Relaxed structures from a DFT study of these cases:
- a 2-atom Ti cluster on Ag(111)
- a single Ti adatom on Ag(111)
- a 3-atom Ti cluster on Ag(111)
- a 4-atom Ti cluster on Ag(111)
- a 5-atom Ti cluster on Ag(111)
- a 6-atom Ti cluster on Ag(111)

They can include metastable forms and reference structures, such as a clean host or a free molecule. Learned potentials proposed many of the starting structures, and made any amorphous part.

A slab (Ag64Ti4, net moment 4.6 μB), relaxed in r2SCAN+rVV10 with the first 32 atoms held:
68
Lattice="11.5315 0 0 5.7657 9.9866 0 0 0 25.6" pbc="T T F"
Ag 1.441 0.832 2
Ag 4.324 0.832 2
Ag 7.207 0.832 2
Ag 10.09 0.832 2
Ag 2.883 3.329 2
Ag 5.766 3.329 2
Ag 8.649 3.329 2
Ag 11.532 3.329 2
Ag 4.324 5.826 2
Ag 7.207 5.826 2
Ag 10.09 5.826 2
Ag 12.973 5.826 2
Ag 5.766 8.322 2
Ag 8.649 8.322 2
Ag 11.532 8.322 2
Ag 14.414 8.322 2
Ag 2.883 1.664 4.354
Ag 5.766 1.664 4.354
Ag 8.649 1.664 4.354
Ag 11.532 1.664 4.354
Ag 4.324 4.161 4.354
Ag 7.207 4.161 4.354
Ag 10.09 4.161 4.354
Ag 12.973 4.161 4.354
Ag 5.766 6.658 4.354
Ag 8.649 6.658 4.354
Ag 11.532 6.658 4.354
Ag 14.414 6.658 4.354
Ag 7.207 9.154 4.354
Ag 10.09 9.154 4.354
Ag 12.973 9.154 4.354
Ag 15.856 9.154 4.354
Ag 1.474 2.491 6.648
Ag 7.19 2.493 6.65
Ag 8.654 5.008 6.65
Ag 7.194 7.522 6.648
Ag 11.51 9.959 6.648
Ag 2.882 -0.001 6.694
Ag 8.672 0.003 6.684
Ag 11.517 0.021 6.711
Ag 4.349 2.497 6.71
Ag 10.101 2.483 6.652
Ag 5.756 4.97 6.684
Ag 11.516 5.011 6.684
Ag 14.41 4.994 6.694
Ag 4.324 7.485 6.694
Ag 10.077 7.468 6.71
Ag 12.975 7.492 6.694
Ag 7.152 0.75 8.923
Ag 8.647 3.329 8.876
Ag 11.63 3.322 8.925
Ag 7.164 5.913 8.922
Ag 1.445 0.841 9.04
Ag 4.33 0.823 9.04
Ag 2.935 3.327 9.033
Ag 4.331 5.823 9.042
Ag 12.968 5.821 9.042
Ag 8.638 8.32 9.041
Ag 11.504 8.277 9.034
Ag 14.413 8.329 9.041
Ag 5.74 8.368 9.034
Ag 10.062 0.885 9.208
Ag 5.825 3.327 9.203
Ag 10.059 5.775 9.204
Ti 7.942 2.001 11.225
Ti 10.143 3.376 11.225
Ti 7.848 4.595 11.225
Ti 8.643 3.327 13.239

A slab (Ag64Ti4), relaxed in RPBE with the first 32 atoms held:
68
Lattice="11.9102 0 0 5.9551 10.3145 0 0 0 26.4407" pbc="T T F"
Ag 1.488 0.859 2.066
Ag 4.466 0.859 2.066
Ag 7.444 0.859 2.066
Ag 10.421 0.859 2.066
Ag 2.978 3.438 2.066
Ag 5.955 3.438 2.066
Ag 8.933 3.438 2.066
Ag 11.911 3.438 2.066
Ag 4.466 6.017 2.066
Ag 7.444 6.017 2.066
Ag 10.421 6.017 2.066
Ag 13.399 6.017 2.066
Ag 5.955 8.595 2.066
Ag 8.933 8.595 2.066
Ag 11.911 8.595 2.066
Ag 14.887 8.595 2.066
Ag 2.978 1.719 4.497
Ag 5.955 1.719 4.497
Ag 8.933 1.719 4.497
Ag 11.911 1.719 4.497
Ag 4.466 4.298 4.497
Ag 7.444 4.298 4.497
Ag 10.421 4.298 4.497
Ag 13.399 4.298 4.497
Ag 5.955 6.877 4.497
Ag 8.933 6.877 4.497
Ag 11.911 6.877 4.497
Ag 14.887 6.877 4.497
Ag 7.444 9.455 4.497
Ag 10.421 9.455 4.497
Ag 13.399 9.455 4.497
Ag 16.377 9.455 4.497
Ag 2.977 0.029 6.857
Ag 8.928 0.001 6.896
Ag 4.474 2.585 6.888
Ag 7.443 2.574 6.913
Ag 10.422 2.577 6.912
Ag 13.399 2.585 6.884
Ag 2.984 5.149 6.896
Ag 5.974 5.16 6.917
Ag 8.928 5.169 6.908
Ag 11.908 5.15 6.892
Ag 4.464 7.731 6.89
Ag 7.435 7.729 6.872
Ag 10.43 7.73 6.863
Ag 13.39 7.732 6.898
Ag 5.953 10.306 6.888
Ag 11.904 10.301 6.904
Ag 8.934 8.643 9.164
Ag 7.44 0.835 9.332
Ag 10.402 0.842 9.325
Ag 1.417 0.886 9.291
Ag 4.521 0.9 9.315
Ag 11.917 3.437 9.336
Ag 5.963 3.457 9.339
Ag 8.93 3.459 9.327
Ag 4.467 6.008 9.313
Ag 10.455 5.996 9.33
Ag 13.416 5.996 9.311
Ag 5.934 8.57 9.346
Ag 14.878 8.58 9.3
Ag 2.982 3.429 9.362
Ag 7.457 6.053 9.434
Ag 11.903 8.541 9.394
Ti 2.925 1.379 11.588
Ti 9.154 7.237 11.551
Ti 7.678 9.446 11.58
Ti 10.219 9.495 11.631

A slab (Ag64Ti4, net moment 0.2 μB), relaxed in PBEsol with the first 32 atoms held:
68
Lattice="11.467 0 0 5.7335 9.9307 0 0 0 25.4569" pbc="T T F"
Ag 1.433 0.827 1.989
Ag 4.3 0.827 1.989
Ag 7.167 0.827 1.989
Ag 10.034 0.827 1.989
Ag 2.867 3.31 1.989
Ag 5.734 3.31 1.989
Ag 8.601 3.31 1.989
Ag 11.467 3.31 1.989
Ag 4.3 5.793 1.989
Ag 7.167 5.793 1.989
Ag 10.034 5.793 1.989
Ag 12.901 5.793 1.989
Ag 5.734 8.275 1.989
Ag 8.601 8.275 1.989
Ag 11.467 8.275 1.989
Ag 14.333 8.275 1.989
Ag 2.867 1.655 4.33
Ag 5.734 1.655 4.33
Ag 8.601 1.655 4.33
Ag 11.467 1.655 4.33
Ag 4.3 4.138 4.33
Ag 7.167 4.138 4.33
Ag 10.034 4.138 4.33
Ag 12.901 4.138 4.33
Ag 5.734 6.621 4.33
Ag 8.601 6.621 4.33
Ag 11.467 6.621 4.33
Ag 14.333 6.621 4.33
Ag 7.167 9.103 4.33
Ag 10.034 9.103 4.33
Ag 12.9 9.103 4.33
Ag 15.767 9.103 4.33
Ag 2.866 0.032 6.603
Ag 8.599 0.001 6.647
Ag 4.306 2.492 6.636
Ag 12.897 2.493 6.633
Ag 2.869 4.961 6.644
Ag 11.464 4.959 6.645
Ag 4.295 7.441 6.638
Ag 7.154 7.438 6.615
Ag 10.044 7.441 6.613
Ag 12.899 7.442 6.642
Ag 5.729 9.92 6.638
Ag 11.468 9.918 6.644
Ag 7.166 2.48 6.66
Ag 10.034 2.481 6.66
Ag 5.744 4.962 6.657
Ag 8.598 4.976 6.658
Ag 8.594 8.325 8.81
Ag 1.368 0.86 8.939
Ag 7.171 0.811 8.986
Ag 10.019 0.814 8.984
Ag 4.357 0.859 8.95
Ag 2.869 3.308 9.001
Ag 5.738 3.322 8.997
Ag 8.598 3.327 8.981
Ag 11.467 3.315 8.993
Ag 4.295 5.782 8.969
Ag 7.16 5.809 9.039
Ag 10.062 5.788 8.993
Ag 12.913 5.778 8.969
Ag 5.71 8.244 8.991
Ag 11.475 8.232 9.014
Ag 14.328 8.262 8.96
Ti 2.848 1.335 11.142
Ti 8.705 6.927 11.106
Ti 7.348 9.099 11.161
Ti 9.839 9.105 11.193

A slab (Ag64Ti4, net moment 4.4 μB), relaxed in RPBE with the first 32 atoms held:
68
Lattice="11.9102 0 0 5.9551 10.3145 0 0 0 26.4407" pbc="T T F"
Ag 1.488 0.859 2.066
Ag 4.466 0.859 2.066
Ag 7.444 0.859 2.066
Ag 10.421 0.859 2.066
Ag 2.978 3.438 2.066
Ag 5.955 3.438 2.066
Ag 8.933 3.438 2.066
Ag 11.911 3.438 2.066
Ag 4.466 6.017 2.066
Ag 7.444 6.017 2.066
Ag 10.421 6.017 2.066
Ag 13.399 6.017 2.066
Ag 5.955 8.595 2.066
Ag 8.933 8.595 2.066
Ag 11.911 8.595 2.066
Ag 14.887 8.595 2.066
Ag 2.978 1.719 4.497
Ag 5.955 1.719 4.497
Ag 8.933 1.719 4.497
Ag 11.911 1.719 4.497
Ag 4.466 4.298 4.497
Ag 7.444 4.298 4.497
Ag 10.421 4.298 4.497
Ag 13.399 4.298 4.497
Ag 5.955 6.877 4.497
Ag 8.933 6.877 4.497
Ag 11.911 6.877 4.497
Ag 14.887 6.877 4.497
Ag 7.444 9.455 4.497
Ag 10.421 9.455 4.497
Ag 13.399 9.455 4.497
Ag 16.377 9.455 4.497
Ag 2.978 0 6.904
Ag 8.958 0.006 6.899
Ag 11.893 0.026 6.923
Ag 1.521 2.575 6.861
Ag 4.498 2.581 6.923
Ag 7.429 2.575 6.862
Ag 10.432 2.567 6.862
Ag 5.947 5.132 6.899
Ag 8.937 5.172 6.862
Ag 11.892 5.176 6.899
Ag 14.885 5.158 6.904
Ag 4.467 7.733 6.903
Ag 10.408 7.707 6.923
Ag 13.401 7.737 6.904
Ag 7.431 7.765 6.861
Ag 11.891 10.288 6.861
Ag 7.387 0.774 9.215
Ag 8.933 3.438 9.157
Ag 12.012 3.431 9.215
Ag 7.399 6.108 9.215
Ag 1.491 0.87 9.325
Ag 4.474 0.852 9.324
Ag 3.037 3.437 9.315
Ag 4.476 6.013 9.325
Ag 13.391 6.01 9.325
Ag 11.879 8.544 9.315
Ag 5.926 8.648 9.314
Ag 8.922 8.592 9.324
Ag 14.886 8.605 9.325
Ag 10.383 0.93 9.564
Ag 6.035 3.436 9.564
Ag 10.379 5.949 9.564
Ti 8.21 2.108 11.564
Ti 10.445 3.477 11.565
Ti 8.142 4.727 11.565
Ti 8.933 3.437 13.62

A slab (Ag64Ti4, net moment 4.1 μB), relaxed in PBEsol with the first 32 atoms held:
68
Lattice="11.467 0 0 5.7335 9.9307 0 0 0 25.4569" pbc="T T F"
Ag 1.433 0.827 1.989
Ag 4.3 0.827 1.989
Ag 7.167 0.827 1.989
Ag 10.034 0.827 1.989
Ag 2.867 3.31 1.989
Ag 5.734 3.31 1.989
Ag 8.601 3.31 1.989
Ag 11.467 3.31 1.989
Ag 4.3 5.793 1.989
Ag 7.167 5.793 1.989
Ag 10.034 5.793 1.989
Ag 12.901 5.793 1.989
Ag 5.734 8.275 1.989
Ag 8.601 8.275 1.989
Ag 11.467 8.275 1.989
Ag 14.333 8.275 1.989
Ag 2.867 1.655 4.33
Ag 5.734 1.655 4.33
Ag 8.601 1.655 4.33
Ag 11.467 1.655 4.33
Ag 4.3 4.138 4.33
Ag 7.167 4.138 4.33
Ag 10.034 4.138 4.33
Ag 12.901 4.138 4.33
Ag 5.734 6.621 4.33
Ag 8.601 6.621 4.33
Ag 11.467 6.621 4.33
Ag 14.333 6.621 4.33
Ag 7.167 9.103 4.33
Ag 10.034 9.103 4.33
Ag 12.9 9.103 4.33
Ag 15.767 9.103 4.33
Ag 8.626 0.004 6.645
Ag 1.47 2.477 6.608
Ag 7.151 2.478 6.611
Ag 10.046 2.471 6.611
Ag 5.724 4.941 6.645
Ag 8.605 4.981 6.611
Ag 11.451 4.985 6.645
Ag 7.154 7.482 6.608
Ag 11.444 9.902 6.608
Ag 2.867 0 6.65
Ag 11.453 0.024 6.669
Ag 4.328 2.483 6.669
Ag 14.33 4.966 6.653
Ag 4.301 7.444 6.653
Ag 10.02 7.423 6.669
Ag 12.903 7.451 6.653
Ag 8.6 3.31 8.819
Ag 7.11 0.742 8.862
Ag 11.57 3.304 8.862
Ag 7.121 5.885 8.862
Ag 1.439 0.836 8.976
Ag 4.305 0.818 8.976
Ag 2.924 3.309 8.97
Ag 4.305 5.791 8.98
Ag 12.897 5.789 8.98
Ag 11.438 8.226 8.971
Ag 5.706 8.325 8.971
Ag 8.59 8.276 8.976
Ag 14.333 8.281 8.98
Ag 10.004 0.884 9.162
Ag 5.798 3.308 9.162
Ag 9.999 5.738 9.163
Ti 7.891 1.986 11.119
Ti 10.102 3.357 11.119
Ti 7.808 4.585 11.12
Ti 8.602 3.309 13.119

A slab (Ag64Ti5, net moment 0.3 μB), relaxed in r2SCAN+rVV10 with the first 32 atoms held:
69
Lattice="11.5315 0 0 5.7657 9.9866 0 0 0 25.6" pbc="T T F"
Ag 1.441 0.832 2
Ag 4.324 0.832 2
Ag 7.207 0.832 2
Ag 10.09 0.832 2
Ag 2.883 3.329 2
Ag 5.766 3.329 2
Ag 8.649 3.329 2
Ag 11.532 3.329 2
Ag 4.324 5.826 2
Ag 7.207 5.826 2
Ag 10.09 5.826 2
Ag 12.973 5.826 2
Ag 5.766 8.322 2
Ag 8.649 8.322 2
Ag 11.532 8.322 2
Ag 14.414 8.322 2
Ag 2.883 1.664 4.354
Ag 5.766 1.664 4.354
Ag 8.649 1.664 4.354
Ag 11.532 1.664 4.354
Ag 4.324 4.161 4.354
Ag 7.207 4.161 4.354
Ag 10.09 4.161 4.354
Ag 12.973 4.161 4.354
Ag 5.766 6.658 4.354
Ag 8.649 6.658 4.354
Ag 11.532 6.658 4.354
Ag 14.414 6.658 4.354
Ag 7.207 9.154 4.354
Ag 10.09 9.154 4.354
Ag 12.973 9.154 4.354
Ag 15.856 9.154 4.354
Ag 8.646 9.966 6.636
Ag 11.554 9.984 6.65
Ag 4.311 2.514 6.687
Ag 7.197 2.512 6.694
Ag 10.086 2.482 6.705
Ag 12.976 2.519 6.652
Ag 5.766 4.977 6.712
Ag 8.654 4.987 6.718
Ag 11.519 5.017 6.67
Ag 14.4 4.994 6.697
Ag 4.315 7.468 6.676
Ag 7.207 7.471 6.672
Ag 10.096 7.507 6.716
Ag 12.963 7.505 6.707
Ag 5.765 9.98 6.669
Ag 14.453 9.977 6.663
Ag 4.323 0.804 8.896
Ag 7.329 0.821 8.947
Ag 1.478 0.867 8.904
Ag 11.51 3.415 8.99
Ag 4.313 5.8 9.041
Ag 12.953 5.861 9.043
Ag 5.731 8.269 9.005
Ag 10.15 0.795 9.141
Ag 8.663 3.307 9.096
Ag 2.844 3.375 9.125
Ag 7.184 5.78 9.066
Ag 10.085 5.867 9.075
Ag 8.576 8.254 9.063
Ag 14.426 8.309 9.05
Ag 5.74 3.278 9.155
Ag 11.554 8.373 9.157
Ti 5.786 1.056 11.159
Ti 11.82 1.808 11.201
Ti 6.961 9.461 11.24
Ti 3.057 1.507 11.295
Ti 9.799 9.259 11.335

A slab (Ag64Ti5, net moment 0.2 μB), relaxed in r2SCAN+rVV10 with the first 32 atoms held:
69
Lattice="11.5315 0 0 5.7657 9.9866 0 0 0 25.6" pbc="T T F"
Ag 1.441 0.832 2
Ag 4.324 0.832 2
Ag 7.207 0.832 2
Ag 10.09 0.832 2
Ag 2.883 3.329 2
Ag 5.766 3.329 2
Ag 8.649 3.329 2
Ag 11.532 3.329 2
Ag 4.324 5.826 2
Ag 7.207 5.826 2
Ag 10.09 5.826 2
Ag 12.973 5.826 2
Ag 5.766 8.322 2
Ag 8.649 8.322 2
Ag 11.532 8.322 2
Ag 14.414 8.322 2
Ag 2.883 1.664 4.354
Ag 5.766 1.664 4.354
Ag 8.649 1.664 4.354
Ag 11.532 1.664 4.354
Ag 4.324 4.161 4.354
Ag 7.207 4.161 4.354
Ag 10.09 4.161 4.354
Ag 12.973 4.161 4.354
Ag 5.766 6.658 4.354
Ag 8.649 6.658 4.354
Ag 11.532 6.658 4.354
Ag 14.414 6.658 4.354
Ag 7.207 9.154 4.354
Ag 10.09 9.154 4.354
Ag 12.973 9.154 4.354
Ag 15.856 9.154 4.354
Ag 2.9 0.009 6.644
Ag 5.77 0.008 6.684
Ag 8.647 0.004 6.696
Ag 4.32 2.495 6.705
Ag 7.215 2.501 6.72
Ag 10.089 2.487 6.698
Ag 12.969 2.511 6.651
Ag 2.883 4.983 6.695
Ag 5.765 4.979 6.684
Ag 8.654 4.996 6.704
Ag 11.527 5.011 6.668
Ag 4.327 7.482 6.695
Ag 7.187 7.484 6.663
Ag 10.094 7.488 6.658
Ag 12.986 7.489 6.677
Ag 5.755 9.967 6.673
Ag 1.443 0.838 8.902
Ag 8.621 8.331 8.912
Ag 11.522 3.398 8.998
Ag 4.314 5.8 9.04
Ag 7.169 5.794 9.041
Ag 12.987 5.832 9.042
Ag 11.568 8.306 9.017
Ag 14.42 8.316 9.039
Ag 4.391 0.84 9.082
Ag 7.224 0.825 9.071
Ag 10.085 0.812 9.084
Ag 2.853 3.327 9.104
Ag 5.754 3.32 9.072
Ag 8.672 3.346 9.103
Ag 10.117 5.852 9.077
Ag 5.733 8.282 9.119
Ti 11.775 1.749 11.176
Ti 8.602 6.843 11.211
Ti 2.78 1.427 11.326
Ti 9.981 8.943 11.256
Ti 7.299 9.311 11.295

A slab (Ag64Ti5, net moment 6.7 μB), relaxed in r2SCAN+rVV10 with the first 32 atoms held:
69
Lattice="11.5315 0 0 5.7657 9.9866 0 0 0 25.6" pbc="T T F"
Ag 1.441 0.832 2
Ag 4.324 0.832 2
Ag 7.207 0.832 2
Ag 10.09 0.832 2
Ag 2.883 3.329 2
Ag 5.766 3.329 2
Ag 8.649 3.329 2
Ag 11.532 3.329 2
Ag 4.324 5.826 2
Ag 7.207 5.826 2
Ag 10.09 5.826 2
Ag 12.973 5.826 2
Ag 5.766 8.322 2
Ag 8.649 8.322 2
Ag 11.532 8.322 2
Ag 14.414 8.322 2
Ag 2.883 1.664 4.354
Ag 5.766 1.664 4.354
Ag 8.649 1.664 4.354
Ag 11.532 1.664 4.354
Ag 4.324 4.161 4.354
Ag 7.207 4.161 4.354
Ag 10.09 4.161 4.354
Ag 12.973 4.161 4.354
Ag 5.766 6.658 4.354
Ag 8.649 6.658 4.354
Ag 11.532 6.658 4.354
Ag 14.414 6.658 4.354
Ag 7.207 9.154 4.354
Ag 10.09 9.154 4.354
Ag 12.973 9.154 4.354
Ag 15.856 9.154 4.354
Ag 2.899 0.003 6.698
Ag 5.767 0.008 6.702
Ag 8.638 0.002 6.697
Ag 1.434 2.48 6.66
Ag 4.328 2.495 6.661
Ag 7.208 2.495 6.66
Ag 10.101 2.48 6.66
Ag 2.881 4.992 6.666
Ag 5.768 5.01 6.657
Ag 8.654 4.991 6.667
Ag 11.533 4.995 6.696
Ag 7.214 7.504 6.671
Ag 10.092 7.488 6.706
Ag 12.974 7.489 6.706
Ag 15.853 7.503 6.671
Ag 5.768 9.974 6.692
Ag 1.435 0.811 9.039
Ag 10.102 0.81 9.039
Ag 2.831 3.285 8.974
Ag 8.707 3.284 8.976
Ag 11.534 3.314 9.029
Ag 5.771 3.373 8.951
Ag 4.272 5.868 8.993
Ag 7.264 5.872 8.992
Ag 7.22 0.848 9.095
Ag 4.32 0.851 9.1
Ag 10.096 5.811 9.06
Ag 12.972 5.811 9.059
Ag 5.769 8.311 9.08
Ag 8.657 8.335 9.063
Ag 11.534 8.345 9.05
Ag 14.413 8.333 9.063
Ti 4.265 4.094 11.204
Ti 7.28 4.107 11.204
Ti 5.765 6.254 11.333
Ti 5.781 1.966 11.354
Ti 5.772 4.131 13.158

A slab (Ag64Ti5, net moment 6.7 μB), relaxed in r2SCAN+rVV10 with the first 32 atoms held:
69
Lattice="11.5315 0 0 5.7657 9.9866 0 0 0 25.6" pbc="T T F"
Ag 1.441 0.832 2
Ag 4.324 0.832 2
Ag 7.207 0.832 2
Ag 10.09 0.832 2
Ag 2.883 3.329 2
Ag 5.766 3.329 2
Ag 8.649 3.329 2
Ag 11.532 3.329 2
Ag 4.324 5.826 2
Ag 7.207 5.826 2
Ag 10.09 5.826 2
Ag 12.973 5.826 2
Ag 5.766 8.322 2
Ag 8.649 8.322 2
Ag 11.532 8.322 2
Ag 14.414 8.322 2
Ag 2.883 1.664 4.354
Ag 5.766 1.664 4.354
Ag 8.649 1.664 4.354
Ag 11.532 1.664 4.354
Ag 4.324 4.161 4.354
Ag 7.207 4.161 4.354
Ag 10.09 4.161 4.354
Ag 12.973 4.161 4.354
Ag 5.766 6.658 4.354
Ag 8.649 6.658 4.354
Ag 11.532 6.658 4.354
Ag 14.414 6.658 4.354
Ag 7.207 9.154 4.354
Ag 10.09 9.154 4.354
Ag 12.973 9.154 4.354
Ag 15.856 9.154 4.354
Ag 2.872 0.006 6.708
Ag 11.521 0.005 6.701
Ag 4.31 2.49 6.669
Ag 7.201 2.491 6.655
Ag 10.088 2.498 6.678
Ag 12.964 2.502 6.699
Ag 2.896 4.99 6.698
Ag 5.77 4.99 6.67
Ag 8.65 5.003 6.654
Ag 11.546 4.985 6.668
Ag 4.333 7.48 6.699
Ag 7.205 7.506 6.669
Ag 10.087 7.499 6.669
Ag 12.976 7.488 6.694
Ag 11.522 9.985 6.669
Ag 14.429 9.98 6.67
Ag 7.213 0.76 8.977
Ag 5.701 3.293 9.003
Ag 8.609 3.355 8.957
Ag 12.998 5.82 9.039
Ag 7.203 5.9 8.998
Ag 10.159 5.855 8.976
Ag 11.54 8.318 9.033
Ag 14.431 8.305 9.038
Ag 1.419 0.845 9.057
Ag 4.33 0.82 9.055
Ag 10.068 0.832 9.095
Ag 2.869 3.325 9.058
Ag 11.525 3.348 9.09
Ag 4.34 5.816 9.083
Ag 5.761 8.337 9.059
Ag 8.661 8.32 9.056
Ti 7.256 2.404 11.211
Ti 8.747 5.019 11.21
Ti 9.866 2.64 11.343
Ti 6.159 4.772 11.334
Ti 7.899 3.769 13.174

A slab (Ag64Ti5, net moment 0.6 μB), relaxed in RPBE with the first 32 atoms held:
69
Lattice="11.9102 0 0 5.9551 10.3145 0 0 0 26.4407" pbc="T T F"
Ag 1.488 0.859 2.066
Ag 4.466 0.859 2.066
Ag 7.444 0.859 2.066
Ag 10.421 0.859 2.066
Ag 2.978 3.438 2.066
Ag 5.955 3.438 2.066
Ag 8.933 3.438 2.066
Ag 11.911 3.438 2.066
Ag 4.466 6.017 2.066
Ag 7.444 6.017 2.066
Ag 10.421 6.017 2.066
Ag 13.399 6.017 2.066
Ag 5.955 8.595 2.066
Ag 8.933 8.595 2.066
Ag 11.911 8.595 2.066
Ag 14.887 8.595 2.066
Ag 2.978 1.719 4.497
Ag 5.955 1.719 4.497
Ag 8.933 1.719 4.497
Ag 11.911 1.719 4.497
Ag 4.466 4.298 4.497
Ag 7.444 4.298 4.497
Ag 10.421 4.298 4.497
Ag 13.399 4.298 4.497
Ag 5.955 6.877 4.497
Ag 8.933 6.877 4.497
Ag 11.911 6.877 4.497
Ag 14.887 6.877 4.497
Ag 7.444 9.455 4.497
Ag 10.421 9.455 4.497
Ag 13.399 9.455 4.497
Ag 16.377 9.455 4.497
Ag 8.934 10.287 6.816
Ag 5.99 0.001 6.86
Ag 4.443 2.593 6.914
Ag 7.424 2.598 6.904
Ag 10.41 2.557 6.911
Ag 13.396 2.604 6.855
Ag 5.947 5.123 6.926
Ag 14.871 5.147 6.921
Ag 8.94 5.163 6.924
Ag 11.898 5.199 6.867
Ag 4.469 7.71 6.91
Ag 7.431 7.715 6.886
Ag 10.437 7.767 6.927
Ag 13.4 7.756 6.924
Ag 14.935 10.307 6.879
Ag 17.855 10.299 6.88
Ag 1.546 0.852 9.128
Ag 4.441 0.784 9.159
Ag 7.623 0.875 9.233
Ag 11.85 3.566 9.23
Ag 7.387 5.944 9.335
Ag 4.451 5.969 9.327
Ag 13.384 6.062 9.33
Ag 8.837 8.501 9.324
Ag 14.932 8.608 9.339
Ag 8.931 3.443 9.353
Ag 10.414 6.092 9.361
Ag 5.937 8.568 9.371
Ag 10.566 0.886 9.54
Ag 5.877 3.295 9.545
Ag 2.874 3.463 9.504
Ag 11.984 8.664 9.492
Ti 12.614 2.05 11.445
Ti 5.952 0.744 11.451
Ti 10.147 9.401 11.634
Ti 7.491 9.936 11.614
Ti 3.305 1.532 11.674

A slab (Ag64Ti5, net moment 0.8 μB), relaxed in PBEsol with the first 32 atoms held:
69
Lattice="11.467 0 0 5.7335 9.9307 0 0 0 25.4569" pbc="T T F"
Ag 1.433 0.827 1.989
Ag 4.3 0.827 1.989
Ag 7.167 0.827 1.989
Ag 10.034 0.827 1.989
Ag 2.867 3.31 1.989
Ag 5.734 3.31 1.989
Ag 8.601 3.31 1.989
Ag 11.467 3.31 1.989
Ag 4.3 5.793 1.989
Ag 7.167 5.793 1.989
Ag 10.034 5.793 1.989
Ag 12.901 5.793 1.989
Ag 5.734 8.275 1.989
Ag 8.601 8.275 1.989
Ag 11.467 8.275 1.989
Ag 14.333 8.275 1.989
Ag 2.867 1.655 4.33
Ag 5.734 1.655 4.33
Ag 8.601 1.655 4.33
Ag 11.467 1.655 4.33
Ag 4.3 4.138 4.33
Ag 7.167 4.138 4.33
Ag 10.034 4.138 4.33
Ag 12.901 4.138 4.33
Ag 5.734 6.621 4.33
Ag 8.601 6.621 4.33
Ag 11.467 6.621 4.33
Ag 14.333 6.621 4.33
Ag 7.167 9.103 4.33
Ag 10.034 9.103 4.33
Ag 12.9 9.103 4.33
Ag 15.767 9.103 4.33
Ag 12.901 2.504 6.609
Ag 11.46 4.99 6.63
Ag 7.148 7.428 6.635
Ag 8.6 9.902 6.568
Ag 11.494 9.926 6.613
Ag 14.368 9.928 6.633
Ag 17.184 9.916 6.625
Ag 4.287 2.504 6.651
Ag 7.151 2.5 6.657
Ag 10.031 2.47 6.664
Ag 5.729 4.938 6.677
Ag 8.604 4.97 6.67
Ag 14.322 4.97 6.656
Ag 4.298 7.43 6.655
Ag 10.055 7.462 6.662
Ag 12.901 7.465 6.67
Ag 1.468 0.81 8.803
Ag 4.264 0.784 8.816
Ag 7.284 0.833 8.902
Ag 11.445 3.395 8.933
Ag 8.551 8.18 8.936
Ag 8.602 3.31 9.005
Ag 7.127 5.738 8.998
Ag 4.292 5.763 8.982
Ag 10.037 5.83 9.002
Ag 12.891 5.834 8.983
Ag 5.717 8.255 9.017
Ag 14.361 8.28 8.99
Ag 10.11 0.83 9.107
Ag 2.795 3.347 9.059
Ag 11.517 8.333 9.124
Ag 5.677 3.211 9.15
Ti 5.679 0.788 11.046
Ti 11.959 1.793 11.056
Ti 3.067 1.56 11.224
Ti 9.732 9.104 11.231
Ti 7.295 9.408 11.182

A slab (Ag64Ti5, net moment 5.3 μB), relaxed in RPBE with the first 32 atoms held:
69
Lattice="11.9102 0 0 5.9551 10.3145 0 0 0 26.4407" pbc="T T F"
Ag 1.488 0.859 2.066
Ag 4.466 0.859 2.066
Ag 7.444 0.859 2.066
Ag 10.421 0.859 2.066
Ag 2.978 3.438 2.066
Ag 5.955 3.438 2.066
Ag 8.933 3.438 2.066
Ag 11.911 3.438 2.066
Ag 4.466 6.017 2.066
Ag 7.444 6.017 2.066
Ag 10.421 6.017 2.066
Ag 13.399 6.017 2.066
Ag 5.955 8.595 2.066
Ag 8.933 8.595 2.066
Ag 11.911 8.595 2.066
Ag 14.887 8.595 2.066
Ag 2.978 1.719 4.497
Ag 5.955 1.719 4.497
Ag 8.933 1.719 4.497
Ag 11.911 1.719 4.497
Ag 4.466 4.298 4.497
Ag 7.444 4.298 4.497
Ag 10.421 4.298 4.497
Ag 13.399 4.298 4.497
Ag 5.955 6.877 4.497
Ag 8.933 6.877 4.497
Ag 11.911 6.877 4.497
Ag 14.887 6.877 4.497
Ag 7.444 9.455 4.497
Ag 10.421 9.455 4.497
Ag 13.399 9.455 4.497
Ag 16.377 9.455 4.497
Ag 2.999 0.005 6.914
Ag 5.955 0.02 6.928
Ag 8.912 0.005 6.914
Ag 1.476 2.557 6.857
Ag 4.467 2.576 6.867
Ag 7.443 2.576 6.867
Ag 10.435 2.557 6.856
Ag 5.955 5.174 6.879
Ag 8.93 5.164 6.877
Ag 11.91 5.16 6.9
Ag 14.89 5.164 6.878
Ag 7.446 7.743 6.896
Ag 10.424 7.74 6.914
Ag 13.396 7.74 6.914
Ag 16.374 7.742 6.897
Ag 5.955 10.287 6.909
Ag 2.898 3.399 9.228
Ag 9.013 3.399 9.226
Ag 5.955 3.461 9.223
Ag 1.476 0.833 9.317
Ag 10.435 0.832 9.317
Ag 11.91 3.424 9.298
Ag 10.428 6.009 9.335
Ag 13.392 6.009 9.335
Ag 4.407 6.055 9.328
Ag 7.503 6.056 9.326
Ag 8.942 8.613 9.34
Ag 11.91 8.637 9.336
Ag 14.878 8.613 9.34
Ag 4.452 0.902 9.445
Ag 7.458 0.902 9.444
Ag 5.955 8.555 9.407
Ti 4.429 4.102 11.499
Ti 7.485 4.103 11.496
Ti 5.957 2.028 11.742
Ti 5.956 6.225 11.728
Ti 5.961 4.167 13.543
